First-principles data

According to RPBE on rescaled rev-vdW-DF2 geometries, Si in place of one Mo atom 4.6 Å below the Si-terminated hexagonal MoSi2(10-11) surface (remark: the same calculation in rev-vdW-DF2 missed its lab check on pure metals) has a reaction energy ΔE for host + Si(s) → Si-substituted host + Mo(s) of 4.11 eV. According to RPBE on rescaled rev-vdW-DF2 geometries, P-doped Mo(111) (one substitutional dopant, site 2.5 Å below the surface) (remark: the same calculation in rev-vdW-DF2 missed its lab check on pure metals) has a substitution energy of P for Mo (P referenced to gas-phase PH<sub>3</sub> minus 3/2 H<sub>2</sub>, Mo to solid Mo) of 0.51 eV and a seg. energy (ref. like site at depth 5.2 Å, negative favors this site) of -0.03 eV. According to r2SCAN+rVV10 on rescaled rev-vdW-DF2 geometries, Ga in place of one Ni atom 1.7 Å below the Ni/Si-terminated NiSi(111) surface (axes b < a < c) (remark: the same calculation in rev-vdW-DF2 missed its lab check on pure metals; metastable, as the impurity lies lower away from the site) has an energy to replace one nickel atom with gallium, referred to gaseous GaH<sub>3</sub> less 3/2 H<sub>2</sub> and to ferromagnetic solid nickel of 0.35 eV and a seg. energy (ref. like site at depth 4.0 Å, negative favors this site) of -0.53 eV. At the r2SCAN+rVV10 on rescaled rev-vdW-DF2 geometries level, Al in place of one Si atom 3.1 Å below the Si-terminated C54-TiSi2(111) surface (axes a < b < c) (remark: the same calculation in rev-vdW-DF2 missed its lab check on pure metals; the clean surface is partly reconstructed) shows a reaction energy ΔE for host + Al(s) → Al-substituted host + Si(s) of 0.16 eV and a seg. energy (ref. like site at depth 4.4 Å, negative favors this site) of -0.11 eV. At the RPBE on rescaled rev-vdW-DF2 geometries level, stepped Rh(211) with one Rh atom at a depth of 2.2 Å replaced by Ta (remark: the same calculation in rev-vdW-DF2 missed its lab check on pure metals) shows a reaction energy ΔE for host + Ta(s) → Ta-substituted host + Rh(s) of -2.36 eV and a seg. energy (ref. like site at depth 4.5 Å, negative favors this site) of -0.49 eV.